DFT results

DD-RSH-CAM predicts that the point defect Li_i in GaAlSb2 [P-4m2] (atomically ordered alloy) (remark: a lower state may be missing; this method missed its lab check) has a highest stable charge state of 1 e and a lowest thermodynamically stable charge state of 0.00 e.
HSE06 hybrid DFT gives the point defect Ni_i in Ge4SeS3 [P-1] (atomically ordered alloy) (remark: a lower state may be missing; a further charge may be stable; this method missed its lab check) a highest stable charge state of 2 e.
HSE06 hybrid DFT predicts that Ca on Ga's site in zinc-blende GaSb [F-43m] (remark: not checked against measurements) has a highest stable charge state of 0.00 e and a lowest thermodynamically stable charge state of -1 e.
DD-RSH-CAM predicts that the point defect Au_i in MgZn3Se4 [P-43m] (atomically ordered alloy) (remark: a lower state may be missing; this method missed its lab check) has a highest stable charge state of 1 e and a lowest thermodynamically stable charge state of -1 e.
r2SCAN with HSE06 band edges gives the point defect B_i in zircon (ZrSiO4) (remark: a lower state may be missing) a highest stable charge state of 3 e and a lowest thermodynamically stable charge state of -3 e.
HSE06 hybrid DFT predicts that the point defect Pt_Ti in tetragonal lead titanate [P4mm] has a highest stable charge state of 1 e and a lowest thermodynamically stable charge state of -4 e.
DD-RSH-CAM predicts that W on Al's site in Al2SbAs [P-4m2] (an ordered alloy) has a highest stable charge state of 1 e and a lowest thermodynamically stable charge state of 0.00 e.
DD-RSH-CAM predicts that the point defect Ag_i in aluminum antimonide (AlSb) [F-43m] (remark: a lower state may be missing; this method missed its lab check) has a highest stable charge state of 1 e.
HSE06 hybrid DFT gives the point defect Pd_Zn in Zn4SeS3 [P-43m] (atomically ordered alloy) a highest stable charge state of 1 e.
r2SCAN with HSE06 band edges predicts that Ag on C's site in Si2CN4 [Aea2] (remark: a further charge may be stable) has a highest stable charge state of 1 e and a lowest thermodynamically stable charge state of -3 e.
DD-RSH-CAM predicts that the point defect Cd_Ba in tetragonal barium titanate [P4mm] (remark: the perfect host is probably unstable at 0 K; the carriers may be the host's own; a charge may not be stable) has a highest stable charge state of 2 e.
r2SCAN with HSE06 band edges gives the point defect Na_In in InAl3As4 [P-43m] (atomically ordered alloy) a highest stable charge state of 0.00 e and a lowest thermodynamically stable charge state of -2 e.